DFT results

formula; space group; functional; result
Sc₂C₃N₆; C2/m, No. 12; r2SCAN+rVV10; "density 2.48 g/cm³; energy above competing phases 45 meV/atom; cohesive energy 6.33 eV/atom"
NaH₂SI; Pmma, No. 51; HSE06+D3; "theoretical least direct gap 5.05 eV; density 2.72 g/cm³; energy above competing phases 36 meV/atom"